{"formula": "the reaction Ta(NH3)I5* → Ta(NH3)I4* + I* on N-terminated ε-TaN(10-11)", "xc": "rev-vdW-DF2", "r(Ta···I) of the scissile bond in the transition structure [Å]": 3.56, "modulus of the imaginary harmonic frequency of the transition structure on a rigid slab [cm⁻¹]": 32, "transition-state net Bader charge of the adsorbate [e]": -0.82, "zero-point vibrational energy correction to the forward reaction barrier [eV]": 0.00}
{"formula": "TaI5* → TaI4* + I* on the Si-terminated TaSi2(10-12) surface", "xc": "rev-vdW-DF2", "remark": "the saddle has no imaginary mode on a rigid slab; the saddle is mainly another motion than the bond's breaking; further bonds break past the saddle", "r(Ta···I) of the scissile bond in the transition structure [Å]": 2.98, "transition-state net Bader charge of the adsorbate [e]": -0.70, "zero-point vibrational energy correction to the forward reaction barrier [eV]": -0.01}
{"formula": "the reaction Al(CH3CH(CH2)CH3)2* + TaI5* → Al(CH3CH(CH2)CH3)2I* + TaI4* on Al-terminated Al3Ta(110)", "xc": "rev-vdW-DF2", "remark": "close to its periodic image, so may depend on the cell's size", "r(Ta···I) of the scissile bond in the transition structure [Å]": 3.44, "Al-I bond length in the transition state (forming bond) [Å]": 3.74, "modulus of the imaginary harmonic frequency of the transition structure on a rigid slab [cm⁻¹]": 40, "transition-state net Bader charge of the adsorbate [e]": -2.50, "zero-point vibrational energy correction to the forward reaction barrier [eV]": 0.01}